First-principles data

formula	case	theory	remark	Rice-Wang strengthening energy per solute atom (positive = strengthening, negative = embrittling), solute in its most stable site on either fracture surface [eV]
Be in bcc Mo at the Σ = 3 symmetric tilt boundary, GB plane (112), rotation axis [1-10]	A = 0.73 nm² per solute	DFT (PBEsol)	only its sign in r2SCAN was checked against measurements	-0.79
Sn at the Σ3 (112)[1-10] symmetric tilt grain boundary in fcc Ir	one solute atom per 0.72 nm²	DFT (PBEsol)	only its sign in r2SCAN was checked against measurements	-2.45